Ag2N2Ti (space group #164)
functional: RPA@r2SCAN
heat of formation: -0.20 eV per atom

Al5As4Bi3Ga2 (space group #160)
functional: r2SCAN meta-GGA
atomic volume: 26.6 A^3/atom